Simulation summary

PBEsol run on Cs2Rb2TlBr5 (C2, monoclinic) finished: mean distance from Cs to its 6 nearest neighbours = 3.531 Å, mean distance from Rb to its 6 nearest neighbours = 3.453 Å
r2SCAN run on Cs2KTlF4 (Cm, monoclinic) finished: mean distance from Cs to its 6 nearest neighbours = 2.953 Å, mean distance from K to its 6 nearest neighbours = 2.925 Å